Simulation summary

* Sr2As7I in P213: HISS band gap calculated with HISS 2.41 eV, theoretical HISS minimum direct gap minus fundamental gap 0.03 eV
* MnSe16TaW6 in Amm2: r2SCAN average volume per atom 21.8 Å3/atom
* InO8TlW2 in P-3m1: r²SCAN+rVV10 G-modulus 18 GPa, Young's modulus 47 GPa
* Ti3BO in P21/c, (011) surface: r2SCAN specific surface energy 2.49 J/m^2
* TaO in C2/m: r2SCAN formation energy -1.93 eV per atom
* Hg4S4SrTe in C2: r²SCAN+rVV10 average volume per atom 26.6 Å3/atom
* Al2As4GeZn in Cmc2_1, (100) face: r2SCAN specific surface energy 0.63 J/m^2
* Ca7Mn8Si17O48 in P1: r²SCAN+U maximum local magnetic moment 4.23 Bohr magnetons, saturation magnetization 0.00 T, energy gain of the FM state over the most stable alternative spin configuration -7 meV per magnetic atom
* In8P7Sb in F-43m: HSE06 theoretical E_g (with SOC) 0.77 eV
* CsSmS2 in P63/mmc: HSE06 (remark: 4f levels left out) theoretical band gap 3.10 eV
* ZnAl3GeN5 in P21, (001) surface: r2SCAN specific surface energy 2.00 J/m^2
* hafnium(IV) nitride in Imma: HSE06 theoretical E_g^dir 2.06 eV, theoretical E_g (with SOC) 1.89 eV [experiment: Hf3N4 (cubic (c-Hf3N4), I-43d): band gap = 1.8 eV; Hf3N4 (cubic Th3P4 type, I-43d): band gap = 1.8 eV (nearly direct; spectroscopy combined with theory, soft X-ray spectroscopy)]
* RuSiSr2 in R3m: r²SCAN+rVV10 average volume per atom 30.7 Å3/atom
* GeSSe in P2_1/c: r²SCAN+D4 bulk modulus B_0 14 GPa
* Bi2CaO6 in I4/m: HSE06 theoretical band gap 1.89 eV
* LiNaNb2Te4 in Pnnm: r²SCAN+rVV10 formation energy -0.76 eV per atom